crystal & system & method & remark & result \\
\hline
CH3CH2CH2C/IrAl(110) with mixed Al/Ir termination & - & rev-vdW-DF2 & - & nearest surface Ir distance from adsorbate C 1.98 Å; maximum C–C bond distance in the adsorbate 1.54 Å \\
Zn/Zr co-doped rocksalt GaN with 12.5% Zn and 12.5% Zr on the cation sites & stress-free, one quasi-random Ga36Zn6Zr6N48 cell & r2SCAN+rVV10 & - & effective CN of Ga 5.8; average length of bonds to Ga 2.116 Å; effective CN of Zr 5.9; average length of bonds to Zr 2.189 Å; effective CN of Zn 5.8; average length of bonds to Zn 2.199 Å \\
Si(100)-(2×1):H with one H per dimer atom & reaction Si-H* + MoOCl4 → Si-(MoOCl4·H)*, 1.18 nm² cell & HSE06-D3(BJ)//r2SCAN+rVV10 & r2SCAN+rVV10 missed its lab check on barriers; an electron probably moves on adsorption; its electronic state is in doubt & activation barrier relative to the adsorbed state 0.62 eV \\
clean NiSi(010) (Pnma setting, b the shortest axis) & O atom (bonded to 2 H, and to Si of the surface) of intact adsorbed H2O, coverage 0.89 per nm² & r2SCAN ΔSCF on r2SCAN+rVV10 geometries & its lab check passed, but had no case like this; the thin slab distorts; the surface is metastable, as it has a lower form & E_B(O 1s) (E_F = 0, calibrated to one experimental line) 534.27 eV \\